DFT results

[r2SCAN with HSE06 band edges] cuprite dicopper oxide, Si(O) defect (remark: a charge may not be stable): q_max (stable charge states) = 2 e, lowest thermodynamically stable charge state = -2 e
[r2SCAN with HSE06 band edges] gallium(III) arsenide, C(Ga) defect (remark: this method missed its lab check): q_max (stable charge states) = 1 e, lowest thermodynamically stable charge state = -1 e